Relaxed structures from a DFT study of Te on Si's site next to interstitial F in Si (Fd-3m)

They can include metastable forms, forms that only their symmetry keeps from distorting, and reference structures, such as a clean host or a free molecule. Many lattices were held, and may come from another functional. Learned potentials proposed many of the starting structures, and made any amorphous part.

A supercell with the defect (1 F, 215 Si and 1 Te atoms, net moment 1 μB), relaxed in HSE06:
217
Lattice="16.3327 0 0 0 0 16.3327 0 -16.3327 0" pbc="T T T"
Si 6.129 -15.648 0.683
Si 11.543 -15.625 0.673
Si 3.42 -12.913 0.69
Si 8.837 -12.92 0.679
Si 14.29 -12.913 0.681
Si 0.685 -10.204 0.682
Si 6.124 -10.209 0.683
Si 11.567 -10.205 0.679
Si 3.413 -7.496 0.679
Si 8.83 -7.503 0.679
Si 14.289 -7.502 0.683
Si 0.708 -4.789 0.673
Si 6.128 -4.766 0.679
Si 11.523 -4.809 0.653
Si 3.421 -2.043 0.681
Si 8.831 -2.044 0.683
Si 0.827 -15.508 0.823
Si 13.973 -2.36 0.999
Si 4.772 -14.285 2.042
Si 10.192 -14.275 2.046
Si 2.048 -11.561 2.042
Si 7.483 -11.566 2.043
Si 12.926 -11.561 2.045
Si 4.767 -8.851 2.043
Si 10.203 -8.852 2.042
Si 15.658 -8.85 2.043
Si 12.929 -6.151 2.043
Si 2.058 -6.141 2.046
Si 7.481 -6.131 2.042
Si 4.772 -3.407 2.045
Si 10.182 -3.404 2.043
F 12.981 -3.351 1.988
Si 7.482 -0.675 2.043
Si 15.641 -14.249 2.076
Si 15.75 -3.456 2.095
Si 2.086 -0.693 2.077
Si 12.877 -0.583 2.095
Si 3.428 -15.639 3.418
Si 8.837 -15.644 3.409
Si 14.299 -15.625 3.428
Si 0.694 -12.906 3.417
Si 6.126 -12.924 3.406
Si 11.568 -12.926 3.404
Si 3.409 -10.207 3.405
Si 8.844 -10.209 3.404
Si 14.292 -10.205 3.404
Si 0.688 -7.496 3.409
Si 6.124 -7.489 3.404
Si 11.568 -7.499 3.404
Si 3.407 -4.765 3.404
Si 8.834 -4.765 3.404
Si 14.318 -4.809 3.448
Si 0.708 -2.034 3.429
Si 6.128 -2.041 3.405
Si 11.524 -2.015 3.448
Si 2.043 -14.29 4.767
Si 7.481 -14.285 4.766
Si 12.925 -14.276 4.779
Si 4.764 -11.569 4.766
Si 10.206 -11.568 4.765
Si 15.651 -11.557 4.775
Si 2.048 -8.852 4.766
Si 12.93 -8.852 4.77
Si 7.487 -8.846 4.765
Si 15.67 -6.158 4.797
Si 4.766 -6.127 4.766
Si 10.212 -6.121 4.761
Si 2.057 -3.408 4.779
Si 7.481 -3.403 4.77
Si 12.929 -3.403 4.79
Si 4.776 -0.682 4.775
Si 10.175 -0.662 4.797
Si 15.649 -0.684 4.774
Si 0.681 -15.652 6.127
Si 6.128 -15.649 6.131
Si 11.563 -15.645 6.134
Si 3.404 -12.929 6.128
Si 8.846 -12.928 6.126
Si 14.292 -12.921 6.134
Si 0.684 -10.205 6.131
Si 6.126 -10.207 6.125
Si 11.567 -10.209 6.127
Si 3.405 -7.487 6.126
Si 8.85 -7.483 6.121
Si 14.292 -7.502 6.141
Si 0.688 -4.77 6.134
Si 6.124 -4.765 6.127
Si 11.568 -4.765 6.137
Si 3.412 -2.041 6.134
Si 8.831 -2.04 6.142
Si 14.288 -2.044 6.141
Si 4.763 -14.29 7.487
Si 10.206 -14.285 7.49
Si 15.654 -14.289 7.485
Si 2.043 -11.57 7.487
Si 7.485 -11.568 7.486
Si 12.928 -11.566 7.49
Si 15.653 -8.856 7.495
Si 4.765 -8.848 7.486
Si 10.207 -8.846 7.485
Si 2.048 -6.127 7.49
Si 7.487 -6.126 7.485
Si 12.929 -6.131 7.49
Si 4.767 -3.404 7.49
Si 10.202 -3.404 7.49
Si 15.658 -3.405 7.49
Si 2.044 -0.679 7.485
Si 7.476 -0.68 7.495
Si 12.928 -0.675 7.49
Si 3.403 -15.651 8.844
Si 8.839 -15.65 8.842
Si 14.289 -15.648 8.842
Si 0.681 -12.929 8.844
Si 6.125 -12.929 8.846
Si 11.566 -12.924 8.846
Si 3.404 -10.208 8.846
Si 8.846 -10.207 8.846
Si 14.29 -10.209 8.848
Si 0.683 -7.493 8.843
Si 6.126 -7.487 8.846
Si 11.568 -7.489 8.848
Si 3.409 -4.766 8.846
Si 8.844 -4.765 8.848
Si 14.292 -4.767 8.843
Si 0.685 -2.044 8.842
Si 6.124 -2.043 8.849
Si 11.566 -2.041 8.843
Si 2.045 -14.288 10.205
Si 7.484 -14.29 10.208
Si 12.931 -14.285 10.2
Si 4.764 -11.569 10.207
Si 10.206 -11.568 10.208
Si 15.656 -11.563 10.201
Si 12.928 -8.851 10.205
Si 2.043 -8.849 10.208
Si 7.486 -8.847 10.207
Si 4.765 -6.127 10.208
Si 10.206 -6.127 10.206
Si 15.651 -6.135 10.197
Si 2.048 -3.402 10.2
Si 7.482 -3.404 10.205
Si 12.926 -3.407 10.199
Si 4.77 -0.677 10.201
Si 10.197 -0.681 10.196
Si 15.652 -0.68 10.196
Si 11.554 -15.639 11.544
Si 0.694 -4.777 11.545
Si 0.681 -15.652 11.557
Si 6.128 -15.652 11.569
Si 3.401 -12.932 11.569
Si 8.843 -12.929 11.568
Si 14.282 -12.913 11.552
Si 0.681 -10.206 11.569
Si 6.125 -10.208 11.567
Si 11.567 -10.207 11.563
Si 3.404 -7.49 11.568
Si 8.846 -7.487 11.567
Si 14.292 -7.496 11.559
Si 6.126 -4.766 11.563
Si 11.567 -4.765 11.565
Si 3.42 -2.051 11.552
Si 8.837 -2.041 11.559
Si 14.29 -2.043 11.55
Si 4.767 -14.288 12.927
Si 10.206 -14.29 12.929
Si 15.671 -14.253 12.891
Si 2.044 -11.567 12.927
Si 7.485 -11.569 12.928
Si 12.93 -11.561 12.924
Si 10.206 -8.852 12.923
Si 4.764 -8.848 12.929
Si 15.654 -8.846 12.928
Si 2.043 -6.127 12.93
Si 7.481 -6.127 12.923
Si 12.925 -6.141 12.914
Si 4.772 -3.403 12.924
Si 10.192 -3.407 12.914
Si 15.64 -3.437 12.887
Si 2.08 -0.661 12.892
Si 7.487 -0.679 12.928
Si 12.894 -0.693 12.885
Si 14.149 -15.507 14.144
Si 0.823 -2.18 14.148
Si 3.414 -15.652 14.29
Si 8.844 -15.651 14.29
Si 0.681 -12.92 14.291
Si 6.128 -12.93 14.29
Si 11.555 -12.906 14.277
Si 3.402 -10.206 14.29
Si 8.841 -10.205 14.289
Si 14.289 -10.204 14.287
Si 0.681 -7.489 14.29
Si 6.128 -7.491 14.289
Si 11.563 -7.496 14.283
Si 3.426 -4.777 14.278
Si 8.837 -4.769 14.283
Si 14.299 -4.79 14.264
Si 6.129 -2.044 14.287
Si 11.543 -2.034 14.264
Si 2.079 -14.254 15.633
Si 4.771 -11.562 15.649
Si 12.929 -8.851 15.646
Si 10.175 -6.158 15.634
Si 12.877 -3.456 15.555
Si 7.482 -3.404 15.647
Si 7.487 -14.289 15.651
Si 12.895 -14.248 15.663
Si 10.197 -11.558 15.653
Si 15.652 -11.557 15.652
Si 7.476 -8.856 15.65
Si 2.044 -8.846 15.651
Si 4.775 -6.135 15.653
Si 15.65 -6.134 15.655
Si 2.084 -3.437 15.664
Si 4.776 -0.681 15.652
Si 10.198 -0.683 15.655
Te 15.644 -0.686 15.66
